Task: estimate the r2SCAN meta-GGA result for Ta₂WAl in P4/mmm, tetragonal.
Answer: basal-plane resistivity scaling figure of merit (ρ0λ) 15.17 10⁻¹⁶ Ω m² and (ρλ)_c 28.51 10⁻¹⁶ Ω m²

Task: estimate the DFT (PBEsol) result for Nb₂WMo₂ in I4/mmm, tetragonal.
Answer: basal-plane resistivity scaling figure of merit (ρ0λ) 6.718 10⁻¹⁶ Ω m², (ρλ)_c 8.114 10⁻¹⁶ Ω m², Poisson's ratio from the Hill-averaged bulk and shear moduli 0.323, polycrystalline P-wave velocity 5.752 km s⁻¹, transverse elastic wave velocity in the polycrystal 2.943 km s⁻¹ and Debye temperature (elastic) 388.0 K

Task: estimate the r2SCAN meta-GGA result for RhCu in R-3m (on the lattice of PtCu) (remark: doubtful: the cells may be in different spin or electronic states, so their differences needn't come from the stated change).
Answer: basal-plane resistivity scaling figure of merit (ρ0λ) 5.599 10⁻¹⁶ Ω m² and (ρλ)_c 7.111 10⁻¹⁶ Ω m²

Q: What does r2SCAN meta-GGA give for Au₃Pt in I4/mmm, tetragonal?
A: The basal-plane resistivity scaling figure of merit (ρ0λ) is 11.78 10⁻¹⁶ Ω m² and the (ρλ)_c is 9.852 10⁻¹⁶ Ω m².

Q: What does r2SCAN meta-GGA give for TiIn in P4/mmm, tetragonal?
A: The basal-plane resistivity scaling figure of merit (ρ0λ) is 10.86 10⁻¹⁶ Ω m² and the (ρλ)_c is 16.23 10⁻¹⁶ Ω m².

Q: What does BEEF-vdW give for LaAuSb in P3m1, trigonal?
A: The basal-plane resistivity scaling figure of merit (ρ0λ) is 24.23 10⁻¹⁶ Ω m² and the (ρλ)_c is 16.25 10⁻¹⁶ Ω m².

Q: What does r2SCAN meta-GGA give for LaYSn₂ in P4/mmm, tetragonal (in the LaYAl₂ lattice)?
A: The basal-plane resistivity scaling figure of merit (ρ0λ) is 11.49 10⁻¹⁶ Ω m² and the (ρλ)_c is 12.71 10⁻¹⁶ Ω m².

Q: What does r2SCAN meta-GGA give for YHfZn₂ in P4/mmm, tetragonal?
A: The basal-plane resistivity scaling figure of merit (ρ0λ) is 13.44 10⁻¹⁶ Ω m² and the (ρλ)_c is 53.71 10⁻¹⁶ Ω m².

Task: estimate the DFT (PBEsol) result for NbTiZnIn in P4mm.
Answer: basal-plane resistivity scaling figure of merit (ρ0λ) 10.71 10⁻¹⁶ Ω m², (ρλ)_c 45.42 10⁻¹⁶ Ω m², Poisson's ratio from the Hill-averaged bulk and shear moduli 0.291, polycrystalline P-wave velocity 5.264 km s⁻¹, transverse elastic wave velocity in the polycrystal 2.858 km s⁻¹ and Debye temperature (elastic) 370.0 K

Q: What does GAM give for NiAs-type niobium(II) sulfide in P6₃/mmc, hexagonal (relaxed from the NiAs structure type)?
A: The basal-plane resistivity scaling figure of merit (ρ0λ) is 6.908 10⁻¹⁶ Ω m² and the (ρλ)_c is 7.287 10⁻¹⁶ Ω m².

Q: What does SOGGA give for TaPdAl in I4mm, tetragonal?
A: The basal-plane resistivity scaling figure of merit (ρ0λ) is 14.37 10⁻¹⁶ Ω m² and the (ρλ)_c is 25.54 10⁻¹⁶ Ω m².

Task: estimate the DFT (PBEsol) result for Ti3RhZn2 in P4mm.
Answer: basal-plane resistivity scaling figure of merit (ρ0λ) 12.35 10⁻¹⁶ Ω m², (ρλ)_c 70.54 10⁻¹⁶ Ω m² and Poisson's ratio from the Hill-averaged bulk and shear moduli 0.327

Q: What does DFT (PBEsol) give for Ru₂Pt in I4/mmm, tetragonal?
A: The basal-plane resistivity scaling figure of merit (ρ0λ) is 4.358 10⁻¹⁶ Ω m² and the (ρλ)_c is 9.773 10⁻¹⁶ Ω m².

Task: estimate the DFT (PBEsol) result for ScAlGe in I4/mmm, tetragonal.
Answer: basal-plane resistivity scaling figure of merit (ρ0λ) 16.12 10⁻¹⁶ Ω m², (ρλ)_c 14.82 10⁻¹⁶ Ω m², Poisson's ratio from the Hill-averaged bulk and shear moduli 0.282, polycrystalline P-wave velocity 5.918 km s⁻¹, transverse elastic wave velocity in the polycrystal 3.259 km s⁻¹ and Debye temperature (elastic) 416.1 K

Q: What does DFT (PBEsol) give for SrMgPtGe₂ in I4̄m2, tetragonal?
A: The basal-plane resistivity scaling figure of merit (ρ0λ) is 17.77 10⁻¹⁶ Ω m², the (ρλ)_c is 22.44 10⁻¹⁶ Ω m², the Poisson's ratio from the Hill-averaged bulk and shear moduli is 0.256, the polycrystalline P-wave velocity is 4.337 km s⁻¹, the transverse elastic wave velocity in the polycrystal is 2.483 km s⁻¹ and the Debye temperature (elastic) is 302.1 K.

Task: estimate the DFT (PBEsol) result for PdIrGeSi in P4mm, tetragonal.
Answer: basal-plane resistivity scaling figure of merit (ρ0λ) 11.54 10⁻¹⁶ Ω m² and (ρλ)_c 12.02 10⁻¹⁶ Ω m²

Task: estimate the r2SCAN meta-GGA result for Rh₂Cu in I4/mmm, tetragonal (in the Au₂Cu lattice).
Answer: basal-plane resistivity scaling figure of merit (ρ0λ) 6.102 10⁻¹⁶ Ω m² and (ρλ)_c 9.487 10⁻¹⁶ Ω m²

Q: What does r2SCAN meta-GGA give for WCu in P4/mmm, tetragonal (in the WIr lattice)?
A: The basal-plane resistivity scaling figure of merit (ρ0λ) is 7.410 10⁻¹⁶ Ω m² and the (ρλ)_c is 11.40 10⁻¹⁶ Ω m².

Q: What does r2SCAN meta-GGA give for CuAg in I4₁/amd, tetragonal?
A: The basal-plane resistivity scaling figure of merit (ρ0λ) is 7.673 10⁻¹⁶ Ω m² and the (ρλ)_c is 7.596 10⁻¹⁶ Ω m².

Task: estimate the r2SCAN meta-GGA result for MgAgZn in I4mm, tetragonal.
Answer: basal-plane resistivity scaling figure of merit (ρ0λ) 9.284 10⁻¹⁶ Ω m²

Task: estimate the r2SCAN+rVV10 result for fluorite-type nickel disilicide (under biaxial strain of +1% in the (001) plane).
Answer: basal-plane resistivity scaling figure of merit (ρ0λ) 13.73 10⁻¹⁶ Ω m², (ρλ)_c 14.60 10⁻¹⁶ Ω m², E_strain 1.349 meV/atom and mean in-plane normal stress in the tension-positive convention 1.651 GPa

Task: estimate the r2SCAN meta-GGA result for MgCu₃ in I4/mmm, tetragonal.
Answer: basal-plane resistivity scaling figure of merit (ρ0λ) 7.690 10⁻¹⁶ Ω m² and (ρλ)_c 7.042 10⁻¹⁶ Ω m²

Task: estimate the r2SCAN meta-GGA result for LaAuGa₂ in R3̄m, rhombohedral.
Answer: basal-plane resistivity scaling figure of merit (ρ0λ) 13.69 10⁻¹⁶ Ω m² and (ρλ)_c 22.50 10⁻¹⁶ Ω m²

Q: What does DFT (PBEsol) give for HfRuRh2B in P4/mmm?
A: The basal-plane resistivity scaling figure of merit (ρ0λ) is 16.87 10⁻¹⁶ Ω m², the (ρλ)_c is 9.178 10⁻¹⁶ Ω m², the Poisson's ratio from the Hill-averaged bulk and shear moduli is 0.282, the polycrystalline P-wave velocity is 5.908 km s⁻¹, the transverse elastic wave velocity in the polycrystal is 3.257 km s⁻¹ and the Debye temperature (elastic) is 453.6 K.